Simulation summary

1. ordered In0.5Al0.5P [P-4m2], Cu atom occupying an In lattice site: r2SCAN with HSE06 band edges (remark: this method missed its lab check) highest stable charge 0.00 e, lowest stable charge -2 e
2. reaction Ru(acac)2(CO)2(g) + 4 Al(CH3)2Cl(g) + 2 H2(g) → RuAl2(s) + 2 Al(CH3)Cl2(g) + CH3CCC(CH3)O(g) + CH3CHO(g) + CH3CCH(g) + 2 CO(g) + 6 CH3(g) + 2 H2O(g), acac: acetylacetonate: r2SCAN+rVV10//rev-vdW-DF2 (remark: this method missed its lab check, putting depositions too far uphill) electronic reaction energy 14.23 eV, reaction free energy with each gas at 1 bar (200 °C) 7.72 eV, reaction free energy with each gas at 1 bar (300 °C) 6.48 eV, reaction free energy with each gas at 1 bar (400 °C) 5.27 eV
3. V_O–F complex near the a-HfO2/a-Al2O3 interface, 0.9 angstroms inside the Al2O3 (amorphous) from interface 1: HISS (remark: one site in one model; shallow levels aren't counted) stable charge across the gap of amorphous HfO2 1 e
4. amorphous In-Ga-Zn-O (In:Ga:Zn = 1:2:1), O atom (bonded to 1 In, 1 Ga and 1 Zn at 1.79 to 2.14 Å), pristine structure from quench run 6: LAK on r2SCAN geometries (remark: such values missed their lab check; a learned potential made the glass) quadrupole coupling C_Q of ¹⁷O 5.56 MHz
5. amorphous oxide of Ga and Zn in the atomic ratio 1:1, O atom (bonded to 1 Ga and 3 Zn at 1.86 to 2.04 Å), pristine structure from quench run 8: LAK on r2SCAN geometries (remark: such values missed their lab check; a learned potential made the glass) quadrupole coupling C_Q of ¹⁷O -2.76 MHz
6. gas-phase reaction MoH(O)2Br + H2 → MoH2(O)2 + HBr: r2SCAN-D4//ωB97X-D3(BJ) (remark: the same calculation in ωB97M-V missed its lab check on transition metals' reaction enthalpies) reaction enthalpy at 298 K 153.9 kJ/mol
7. Ru(10-10) whose terrace holds 1.1 O atoms per nm², etch step *Ru + *O → RuO(g) (the Ru is an adatom, and takes O from the terrace), surface unit cell of 0.92 nm²: r2SCAN+rVV10 (remark: not checked against measurements; a structure isn't fully relaxed; its electronic state is in doubt; r2SCAN+rVV10's magnetism here may be an artefact) reaction energy (to the adsorbed products, before desorption) 0.02 eV
8. ZrC [Fm-3m], Na diffusing by the vacancy mechanism, Zr-site substitutional–vacancy pair, vacancy also on the Zr site: r²SCAN (remark: not checked against measurements) solute-vacancy binding energy (positive if they attract) 2.85 eV
9. InGaZnO4 [P2/m], Sn atom occupying a Ga lattice site paired with F at an interstitial site, ordered-cation model, N↑ − N↓ equivalent to 1 μB at q = +1 and 0 μB at q = 0: HISS (remark: one vibration describes it poorly; from an extrapolated curve; such values missed their lab check) Huang Rhys factor (charge +1, from the geometry of charge 0) 60
10. bixbyite In2O3 [Ia-3], Al atom occupying an In lattice site paired with a Ga atom occupying an In lattice site, charge +1, spin 1/2, on the In site with 6 O at a mean 2.18 Å and the In site with 6 O at a mean 2.19 Å, about C1 symmetry, nucleus: In with 6 O at 2.09 to 2.36 Å, 4.77 Å from the atom with the most spin: HSE (remark: the isotropic part lacks core polarization) isotropic ¹¹⁵In hyperfine coupling a -44.6 MHz, axial ¹¹⁵In hyperfine coupling b (A∥ = a + 2b) 2.02 MHz
11. amorphous SiO2 with a surface OH density of 4.1 nm⁻², band of the O-H stretch of hydrogen-bonded OH bonded to Si (one mode per cell) at the reacting site after the step O-H* + (O)2MoCl3* → (O)3MoCl2* + HCl (earlier: MoCl5 binds at O-H and loses Cl as HCl, then the grafted group loses Cl as HCl to another O-H), 1.5 nm² supercell: r2SCAN+rVV10 (remark: one small patch, and a learned potential made the glass; the product may have lower forms) mean length of the stretching bonds 0.970 Å, Cartesian force constant between the bond's two atoms (along the bond) 45.3 eV/Å², hydrogen-bond length from H to O 1.99 Å
12. the gas-phase dissociation La(OH)(OEt)2 → La(OEt)2 + OH: ωB97M-V//ωB97X-D3(BJ) (remark: not checked against measurements) bond dissociation energy at 0 K 5.22 eV
13. (CH3)2NNH2* dissociation into N(CH3)2* and NH2* on Rh(111) with 9.9 preadsorbed CO per nm², 1.01 nm² surface supercell: optB88-vdW//rev-vdW-DF2 (remark: the same calculation in rev-vdW-DF2 missed its lab check on clean surfaces' barriers; the surface itself rearranges; the layer rearranges into a higher form than its reference, and a lower one may exist; the saddle is mainly another motion than the bond's breaking) activation barrier from the adsorbed reactant 1.58 eV, energy of the transition state less that on the clean surface, both relative to the gas 1.31 eV
14. SiH3CH3* → SiH2CH3* + H* on the Ni-terminated (100) surface of δ-Ni2Si (b < a < c setting) with 2.9 CH2CHCH2/nm² preadsorbed, 1.05 nm² surface supercell: harmonic transition-state theory on optB88-vdW//rev-vdW-DF2 (remark: the same calculation in rev-vdW-DF2 missed its lab check on clean surfaces' barriers; the layer rearranges into a higher form than its reference, and a lower one may exist) log10 of the forward rate constant in s⁻¹ (200 °C) 13.0, log10 of the forward rate constant in s⁻¹ (300 °C) 13.0, log10 of the forward rate constant in s⁻¹ (400 °C) 13.0, log10 of the backward rate constant in s⁻¹ (300 °C, per site at unit coverages) 12.5, log10 of the reaction probability per collision from the gas (300 °C, if the layer doesn't block it) 0.0
15. polar orthorhombic (Pca21) HfO2 with La on 12.5% of the cation sites and compensating vacancies on 3.12% of the O sites, with the dopants filling adjacent cation planes in turn, normal to the polar phase's b axis, stress-free, Hf28La4O62 cell, single domain, axis 1 the long one and 3 along the polarization as counted from fluorite: GGA-PBEsol (remark: not checked against measurements) elastic constant C44 80 GPa, elastic constant C55 69 GPa, elastic constant C66 93 GPa
16. amorphous oxide of In and Zn in the atomic ratio 1:3, O atom (bonded to 4 Zn at 1.90 to 2.07 Å), pristine structure from quench run 5: LAK on r2SCAN geometries (remark: such values missed their lab check; a learned potential made the glass; the sign means little, as η is near 1) quadrupole coupling C_Q of ¹⁷O -1.92 MHz